Calculated properties

CdHg3S4 (space group Pmn2_1)
functional: r2SCAN+rVV10
Hg root mean square displacement (1D RMSD) at 0 K: 0.050 Å
Cd root mean square displacement (1D RMSD) at 0 K: 0.049 Å
S root mean square displacement (1D RMSD) at 0 K: 0.055 Å

CoNi2 (space group C2/m)
functional: r2SCAN + spin-orbit coupling
theoretical maximum energy product: 282 kJ/m³

H2I5Mn (space group P1)
functional: r2SCAN+U+rVV10 shifted to the HSE06 gap
coefficient of direct absorption for 589 nm light: 16 per μm

Cr3Mn (space group P4/mmm)
functional: r2SCAN + spin-orbit coupling
μ_orb of Mn (spins ∥ c): 0.006 Bohr magnetons
local orbital moment on Mn for spin quantisation along the a axis: 0.006 Bohr magnetons

Co3Ir (space group Pmmm), 193Ir Mössbauer spectrum
functional: r2SCAN meta-GGA
QS(Ir): -1.76 mm/s
principal component of the electric field gradient at the iridium site: -10.3 ×10²¹ V/m²
asymmetry parameter η of the Ir EFG tensor: 0.81

Ir2Y2Zn (space group C2/c), 193Ir Mössbauer spectrum
functional: r2SCAN meta-GGA
QS(Ir): -5.43 mm/s
principal component of the electric field gradient at the iridium site: -33.7 ×10²¹ V/m²
asymmetry parameter η of the Ir EFG tensor: 0.53

51R-carborundum (space group R3m), free carriers (electrons)
functional: HSE06 + spin-orbit coupling
Seebeck coefficient S at T = 300 K and doping concentration 1e+18 cm⁻³: -458 μV K⁻¹
Seebeck coefficient S at T = 300 K and doping concentration 1e+19 cm⁻³: -260 μV K⁻¹
Seebeck coefficient S at T = 300 K and doping concentration 1e+20 cm⁻³: -75 μV K⁻¹
Seebeck coefficient S at T = 300 K and doping concentration 1e+21 cm⁻³: -40 μV K⁻¹

AuLa3O6 (space group P2/m)
functional: r2SCAN meta-GGA
principal component of the electric field gradient at the gold site: 18.3 ×10²¹ V/m²
asymmetry parameter η of the Au EFG tensor: 0.13
absolute value of the nuclear quadrupole coupling constant of gold: 242 MHz
highest Au NQR frequency: 121 MHz

FeLa3Sn (space group P4mm)
functional: r2SCAN meta-GGA
rigidity modulus: 26.7 GPa
A_U: 0.36

NaO10V4 (space group P-1)
functional: r2SCAN+U shifted to the HSE06 gap
refractive index at 589 nm for light polarized along b: 0.83
RI at 589 nm (close to the ab-plane normal): 2.20
refractive index at 589 nm in a direction 18° from the a axis: 2.50

rhombohedral lanthanum aluminum oxide, F–vacancy complex (F_O–V_O)
functional: HSE06 hybrid DFT
association energy (positive means attraction) for E_F at the VBM: -0.31 eV
association energy (positive means attraction) for E_F at midgap: -0.31 eV
association energy (positive means attraction) for E_F at the CBM: -0.07 eV
association energy (positive means attraction) for neutral pair from neutral constituents: -0.07 eV

Ba2PdInO6 (space group Fm-3m)
functional: HSE06 hybrid DFT
computed band-gap energy: 0.24 eV

beta-antimony(III,V) oxide, O-site C, 8f position, fractional coordinates 0.19, 0.45, 0.68, synthesis conditions most favouring the defect
functional: r2SCAN with HSE06 band edges
E_f(q = +3, E_F = E_VBM): 1.50 eV

Al2GaO6V (space group R3)
functional: r2SCAN + spin-orbit coupling
V orbital moment for magnetization along [−0.09 −0.04 1]: -0.023 Bohr magnetons
V orbital moment for magnetization along [0.01 1 0]: -0.035 Bohr magnetons

NiRu4Ir5 (space group P4/mmm)
functional: r2SCAN + spin-orbit coupling
MAE density: 0.33 MJ/m³
MAE: 0.28 meV per magnetic atom

trirutile-type magnesium ditantalate, vacancy on the Ta sublattice
functional: r2SCAN with HSE06 band edges
N_unpaired (q = +1): 2

AgCo2Zr2 (space group P4/mbm)
functional: r2SCAN + spin-orbit coupling
MAE density: -0.10 MJ/m³
MAE: -0.027 meV per magnetic atom

FeInTi2 (space group P4/mmm)
functional: r2SCAN meta-GGA
remark: With all its spins parallel, the crystal lies 20 meV per spin above this order in r2SCAN, which is far more than in the model. So its spins don't follow the model, and none of these values can be relied on
mean spins by Hirshfeld partitioning (Fe): 1.95 μB

IO12Y6 (space group R-3)
functional: HSE06 hybrid DFT
computed band-gap energy: 1.34 eV

Cmcm NiB(110) on P4/nmm SrTiN2(001)
functional: r2SCAN+rVV10
remark: this method failed a lab check: work of separation
work of separation W_sep: 1.95 J m-2

β-cadmium(II) hydroxide
functional: r2SCAN+rVV10 and r2SCAN
polaron effective mass m_p* (holes): 3.1 m0

WMn2Pd9 (space group P4/mmm)
functional: r2SCAN + spin-orbit coupling
MAE density: -0.39 MJ/m³
MAE: -0.22 meV per magnetic atom

potassium beryllium fluoroborate (KBe2(BO3)F2) (space group R-3c), calculated at 300 K
functional: r2SCAN meta-GGA
upper cut-off frequency enclosing 50% of the integrated spectral thermal conductivity κ(ω) for 100 nm grains: 275 cm^-1

Al3AuGa4La2 (space group P-4m2), 197Au Mössbauer spectrum
functional: r2SCAN meta-GGA
QS(Au): -1.31 mm/s
principal component of the electric field gradient at the gold site: -12.4 ×10²¹ V/m²
asymmetry parameter η of the Au EFG tensor: 0.00